formula, case, functional, remark, result
the reaction Ni(dmap)2* → Ni(CH3N(CH3)CH2C(CH3)O)(dmap)* + H* on Ni/Si-terminated NiSi(111) precovered with 3.9 I per nm², "1.54 nm² cell, dmap: 1-dimethylamino-2-propoxide", harmonic transition-state theory on r2SCAN+rVV10//rev-vdW-DF2, "the same calculation in rev-vdW-DF2 missed its lab check on clean surfaces' barriers; the saddle has no imaginary mode on a rigid slab; may be too fast, as any rise to the separated fragments isn't counted", lg(k_fwd/s⁻¹) at 200 °C -8.1; lg(k_fwd/s⁻¹) at 300 °C -4.2; lg(k_fwd/s⁻¹) at 400 °C -1.5
α-cristobalite SiO2(101) with 4.9 single silanols per nm², "S atom (in HNiS; bonded to H and Ni; accepting an H bond from O) of the adsorbed product of the step O-Ni(C5H5)* + H2S → O-Ni(SH)* + CpH (earlier: NiCp2 binds at O-H and loses Cp as CpH), coverage 0.61 per nm²", r2SCAN ΔSCF on r2SCAN+rVV10 geometries, "its lab check passed, but had no case like this; the product may have lower forms", "S 2p3/2 BE (vs. E_vac of the adsorbate-free surface, one-point calibration to experiment) 168.57 eV"
non-crystalline In-Ga oxide of metal composition In:Ga = 1:5, "O atom (bonded to 3 Ga at 1.83 to 2.02 Å), quenched sample no. 4, free of defects", HSE06 on r2SCAN geometries, such values missed their lab check; a learned potential made the glass, C_Q (e²qQ/h) of ¹⁷O 5.90 MHz
non-crystalline In-Zn oxide of metal composition In:Zn = 2:1, "In atom (with a share of the trapped electrons; neighbours O at 2.07, 2.40, 2.41 and 2.46 Å; nearest metal In at 3.00 Å; 1.59 Å from the defect) at an O vacancy (charge 0; the missing O was bonded to 3 In and 1 Zn; nearest metals In at 1.6 Å, In at 2.1 Å, In at 2.4 Å, Zn at 2.7 Å and In at 3.7 Å)", r²SCAN, not checked against measurements; a learned potential made the glass; it may ionize in a larger cell; with the core hole its sign may differ, "initial-state In 1s binding energy relative to the average for indium in the defect-free film 0.40 eV; In 1s binding energy shift without final-state effects, relative to the same atom in the absence of the defect 0.30 eV"
hydroxylated α-Al2O3 ((0001)) with surface densities of 5.1 terminal and 5.1 bridging OH per nm², "reaction O-H* + SiH3(NiPr2) → O-SiH3* + HNiPr2 (first ligand exchange), A = 1.37 nm² per surface cell", rev-vdW-DF2//r2SCAN+rVV10, r2SCAN+rVV10 missed its lab check on barriers, activation barrier from the adsorbed state 0.73 eV; TS energy vs. separated reactants 0.11 eV; reverse barrier height with respect to the products in their adsorbed state 1.36 eV; overall kinetic barrier for reaction and desorption (largest cumulative climb between any state and a later one) 0.73 eV
amorphous InGaZnO4 quenched at 270 K/ps, "O atom (neighbours Ga at 1.99 Å (which has 5 O), In at 2.06 Å (4 O), In at 2.07 Å (5 O); 3.16 Å from the defect) at an O vacancy (charge 0; the missing O was bonded to 2 In, 1 Ga and 1 Zn; nearest metals Zn at 1.8 Å, In at 1.9 Å, In at 2.7 Å, Ga at 3.3 Å and Ga at 3.5 Å)", LAK with a full core hole on r2SCAN geometries, such values missed their lab check; a learned potential made the glass; includes a lasting rearrangement of the glass, O K-edge absorption onset shift relative to the same atom without the defect -0.58 eV; O K-edge NEXAFS centroid shift referenced to the same atom without the defect 0.15 eV
"hydroxylated m-HfO2(-111) (2.3 terminal OH nm⁻², 2.3 bridging OH nm⁻²)", "reaction O-H* + SiH2(NHtBu)2 → O-SiH2(NHtBu)* + tBuNH2 (first ligand exchange), in-plane supercell area of 1.31 nm²", rev-vdW-DF2//r2SCAN+rVV10, not checked against measurements, "reaction energy from separated reactants to separated products -0.33 eV; net energy change from isolated reactants to isolated products at the most favorable site examined -1.44 eV; energy change on going from infinitely separated reactants to surface-bound products, before any desorb -0.89 eV; energy required to desorb the gaseous product 0.56 eV"
extra gold atom in CH2-bridged organosilicate glass (SiCOH) with a CH2 bridge fraction of 0.25, "q = +2, E_F = E_g/2 above the VBM, average of the lowest-energy sites of all cells", DD-PBE0 on r2SCAN geometries, not checked against measurements; the glass is a bond-switching model; charge or spin leaves the guest in some cells; this method may prefer other sites, solution energy relative to a free Au atom 3.45 eV